fluorinated monoclinic HfO₂(1̄11) surface (18.3 F/nm²), F atom (bonded to Si, and to Hf of the surface) of intact adsorbed SiF4, adsorbed at a surface density of 0.76 × 10¹⁴ per cm² by HSE06 ΔSCF on r²SCAN+rVV10 geometries (remark: not checked against measurements; the surface is metastable, as it has a lower form) -> F 1s XPS chemical shift referenced to the F atom bonded to Si in the free SiF₄ molecule -0.18 eV
clean monoclinic ZrO₂(1̄11) slab, F atom (bonded to Zr of the surface) of the adsorbed product of the step WF5* → WF4* + F* (earlier: WF6 dissociates at its bond to F), adsorbed at a surface density of 0.75 × 10¹⁴ per cm² by PBEsol ΔSCF on r²SCAN+rVV10 geometries (remark: not checked against measurements; the product may have lower forms) -> F 1s XPS chemical shift referenced to the F atom bonded to W in the free WF₆ molecule -4.57 eV